DFT results

formula & symmetry & system & functional & remark & substitution energy [eV] \\
\hline
B1 scandium monosulphide & - & Mn-on-Sc substitution (Mn_Sc), 1 out of 16 & GGA-PBEsol & - & 3.0 \\
Ag3PSe4 & Pmn2_1 & Bi-on-Ag substitution (Bi_Ag) (site 2 of 2), 1 out of 12 & HSE06 hybrid DFT & doubtful: it includes the strain energy of another functional's geometry & 0.7 \\
Pd13B2 & P-1 & Cd substituting for Pd (site 6 of 7), 1 in 26 & HSE06 hybrid DFT & - & -0.8 \\
2H-niobium(IV) selenide & - & Ge-on-Se substitution (Ge_Se), 1 out of 16 & rVV10 & - & 2.3 \\
chalcopyrite AISe & - & Na-on-Ag substitution (Na_Ag), 1 out of 8 & r2SCAN meta-GGA & - & -1.7 \\
In5Al3As4Sb4 & R3m & Te-on-Sb substitution (Te_Sb) (site 4 of 4), 1 out of 12 & MS-B86bl & doubtful: it includes the strain energy of another functional's geometry & 0.3 \\
C54 TiSi2 & Fddd & Lu substituting for Ti, 1 in 12 & PET-MAD-S 1.6 (machine-learned potential) & - & 1.6 \\
TiCr2 & Fd-3m & Mn substituting for Cr, 1 in 16 & vdW-DF-cx & doubtful: it includes the strain energy of another functional's geometry & -0.5 \\